DFT results

Within DFT (PBE), a (001)-oriented alpha-Sn surface (5.0 Å thick hydrogen-passivated film) is found to have a distance between the film's outermost nuclei other than H of 3.195 Å and a shortest distance between two atoms other than H of 2.844 Å.

The (0001) face of 4H diamond (C) (8.3 Å thick hydrogen-passivated film) was studied in r2SCAN meta-GGA, where its distance between the film's outermost nuclei other than H equals 6.676 Å and its shortest distance between two atoms other than H equals 1.530 Å.

The (10-10) surface of hexagonal-diamond Ge [P63/mmc] (3.5 Å film, hydrogen-capped) was studied in DFT (PBEsol), where its distance between the film's outermost nuclei other than H equals 1.071 Å and its shortest distance between two atoms other than H equals 2.425 Å.

a (112̄0)-oriented SnSi₅ surface [P3m1] (6.0 Å thick hydrogen-passivated film) was studied in DFT (PBE), where its distance between the film's outermost nuclei other than H equals 4.305 Å and its shortest distance between two atoms other than H equals 2.354 Å.

Within DFT (PBEsol), a (110)-oriented 3C-SiC surface [F4̄3m] (6.2 Å thick hydrogen-passivated film) is found to have a distance between the film's outermost nuclei other than H of 4.597 Å and a shortest distance between two atoms other than H of 1.868 Å.

a (112̄0)-oriented wurtzite SnC surface (10.7 Å thick hydrogen-passivated film) was studied in DFT (PBEsol), where its distance between the film's outermost nuclei other than H equals 8.873 Å and its shortest distance between two atoms other than H equals 2.158 Å.

Within DFT (PBE), a (101̄0)-oriented SnGe surface [P3̄m1] (3.8 Å thick hydrogen-passivated film) is found to have a distance between the film's outermost nuclei other than H of 1.270 Å and a shortest distance between two atoms other than H of 2.544 Å.

a (001)-oriented Ge₂Si₃ surface [C2/m] (10.6 Å thick hydrogen-passivated film) was studied in DFT (PBEsol), where its distance between the film's outermost nuclei other than H equals 9.882 Å and its shortest distance between two atoms other than H equals 2.333 Å.

The (010) surface of SnGeSi4 [Imm2] (4.0 Å film, hydrogen-capped) was studied in DFT (PBEsol), where its distance between the film's outermost nuclei other than H equals 2.101 Å and its shortest distance between two atoms other than H equals 2.336 Å.

Within DFT (PBEsol), a (100)-oriented Si₃GeSn₂ surface [Imm2] (4.1 Å thick hydrogen-passivated film) is found to have a distance between the film's outermost nuclei other than H of 2.338 Å and a shortest distance between two atoms other than H of 2.332 Å.

Within DFT (PBEsol), the (11-20) surface of GeSi5 [P3m1] (7.7 Å film, hydrogen-capped) is found to have a distance between the film's outermost nuclei other than H of 5.841 Å and a shortest distance between two atoms other than H of 2.339 Å.

The (100) surface of SiGe [Pmma] (9.9 Å film, hydrogen-capped) was studied in DFT (PBE), where its distance between the film's outermost nuclei other than H equals 7.935 Å and its shortest distance between two atoms other than H equals 2.361 Å.

a (001)-oriented Si-I surface (8.2 Å thick hydrogen-passivated film) was studied in DFT (PBEsol), where its distance between the film's outermost nuclei other than H equals 6.741 Å and its shortest distance between two atoms other than H equals 2.342 Å.

Within DFT (PBEsol), a (112̄0)-oriented Sn₂SiGe₃ surface [P3m1] (6.3 Å thick hydrogen-passivated film) is found to have a distance between the film's outermost nuclei other than H of 4.326 Å and a shortest distance between two atoms other than H of 2.395 Å.

a (0001)-oriented SiSn surface [P6̄m2] (13.9 Å thick hydrogen-passivated film) was studied in r2SCAN meta-GGA, where its distance between the film's outermost nuclei other than H equals 11.09 Å and its shortest distance between two atoms other than H equals 2.368 Å.

The (001) surface of SnGeSi [C2/m] (10.6 Å film, hydrogen-capped) was studied in DFT (PBEsol), where its distance between the film's outermost nuclei other than H equals 10.12 Å and its shortest distance between two atoms other than H equals 2.343 Å.

Within DFT (PBE), a (100)-oriented SnSi₃ surface [Fmm2] (8.1 Å thick hydrogen-passivated film) is found to have a distance between the film's outermost nuclei other than H of 6.185 Å and a shortest distance between two atoms other than H of 2.351 Å.

Within DFT-LDA, a (112̄0)-oriented GeSi₃ surface [P3m1] (5.8 Å thick hydrogen-passivated film) is found to have a distance between the film's outermost nuclei other than H of 3.856 Å and a shortest distance between two atoms other than H of 2.329 Å.

Within DFT (PBE), a (112̄0)-oriented SiGe₃ surface [R3m] (4.0 Å thick hydrogen-passivated film) is found to have a distance between the film's outermost nuclei other than H of 1.977 Å and a shortest distance between two atoms other than H of 2.404 Å.

Within DFT (PBE), a (100)-oriented SnGe₅ surface [C2/m] (12.5 Å thick hydrogen-passivated film) is found to have a distance between the film's outermost nuclei other than H of 10.65 Å and a shortest distance between two atoms other than H of 2.472 Å.

a (112̄0)-oriented Si₂GeSn surface [P3m1] (6.1 Å thick hydrogen-passivated film) was studied in DFT (PBEsol), where its distance between the film's outermost nuclei other than H equals 4.205 Å and its shortest distance between two atoms other than H equals 2.358 Å.